r²SCAN gives the ScSbS3(0 0 1) surface [P21/m] a surface energy of 0.03 J m-2.
r²SCAN predicts that the AgInTeS(1 0 2) surface [I212121] has a surface energy of 0.33 J m-2.
r2SCAN+rVV10 gives the C6O3N6(0 1 1) surface [P212121] (remark: perhaps lowered by a distortion) a surface energy of 0.09 J m-2.
r2SCAN+rVV10 predicts that the (2 1 1) face of indium sulfide (In4S) [I4/m] has a surface energy of 0.44 J m-2.
r2SCAN+rVV10 predicts that the (0001) face of gadolinium bismuth telluride (GdBiTe3) [R3m] has a surface energy of 0.17 J m-2.
r²SCAN gives the (1 1 1) face of BaH(OH) [Pnma] a surface energy of 0.41 J m-2.
r²SCAN predicts that the (0 1 0) face of strontium iron aluminum oxide (Sr2FeAl3O8) [P21] has a surface energy of 1.41 J m-2.
r²SCAN predicts that the (211) surface of FeCrTeO6 [P42nm] (remark: may be polar) has a surface energy of 1.27 J m-2.
r2SCAN+rVV10 gives the (1 1 0) face of thallium bismuth telluride (TlBi2Te) [P4/mmm] a surface energy of 0.34 J m-2.
GGA-PBEsol gives the intermetallic Hf2TaMn3(10-10) surface [P-3m1] (treated as non-magnetic) a surface energy of 2.97 J m-2.
r2SCAN+U predicts that the (01-12) surface of NiSnF6 [R-3] has a surface energy of 0.50 J m-2.
r2SCAN+rVV10 gives the intermetallic BaSn2(01-11) surface [P-3m1] a surface energy of 0.60 J m-2.